First-principles data

initially clean ZrN(100) after adsorption of 14.3 F atoms per nm² (in-plane supercell area: 0.84 nm2) was studied in r²SCAN+rVV10 (remark: a rebuilt layer, which a real surface needn't reach; from a provisional projection; the slab may be too thin), where its mean ICOHP of the intact back bonds to N before the modification (surface Zr bonded to 1 F of the added atoms) equals -3.69 eV and its mean ICOHP of the intact back bonds to N after the modification (surface Zr bonded to 1 F of the added atoms) equals -3.73 eV.